Calculated properties

## individual Mo atom on an uncovered GaAs(110) substrate
r2SCAN+rVV10 results
remark: it lies within the top layers, so is no ordinary adatom; functionals disagree on its spin
minimum adatom–Ga distance in the ground-state adsorption geometry: 2.50 Å
adsorption height at the most stable site, measured from the clean surface's topmost atom: -0.36 Å
Bader charge at the most stable site: 0.62 e
absolute value of the Hirshfeld-projected spin moment on the adatom, most stable site: 2.83 Bohr magnetons

## one Cu adatom on Cu(100) with substitutional Ga at x = 0.25 in the first atomic layer
r2SCAN+rVV10 results
remark: the added element's arrangement is assumed
minimum adatom–Ga distance in the ground-state adsorption geometry: 2.38 Å
adsorption height at the most stable site, measured from the clean surface's topmost atom: 1.47 Å
Bader charge at the most stable site: -0.05 e
absolute value of the Hirshfeld-projected spin moment on the adatom, most stable site: 0.00 Bohr magnetons